Crystal & System & Functional & Remark & Adsorbate-induced vacuum level shift relative to the adsorbate-free surface [eV] \\
\hline
α-cristobalite SiO2(101) with 4.9 single silanols per nm² & adsorbed product of the step Hf-O-H* + GaMe3 → Hf-O-GaMe2* + CH4 (earlier: HfCl4 binds at O-H and loses Cl as HCl, then H2O replaces the grafted group's Cl with OH, releasing HCl (three times)), coverage 0.61 per nm² & r²SCAN on r²SCAN+rVV10 geometries & the product may have lower forms & -0.51 \\
OH/H-terminated Si(100)-(2×1) (one of each per dimer, all OH on the same side of the dimer row) & intact adsorbed AlCl3, areal coverage of 0.85 per square nanometer & r²SCAN on r²SCAN+rVV10 geometries & - & 0.95 \\